Simulation summary

Within PBEsol, the band of the Si-O stretch of OH bonded to Hf and Si (one mode per cell) at the reacting site after the step O-HfBr3* + H2S → O-HfBr2(SH)* + HBr (earlier: HfBr4 binds at O-H and loses Br as HBr) on α-cristobalite SiO2(101) with 4.9 single silanols per nm² (1.6 nm² cell) (remark: such values missed their lab check in r2SCAN+rVV10; the product may have lower forms) is found to have a vibrational frequency in the harmonic approximation of 799 cm^-1.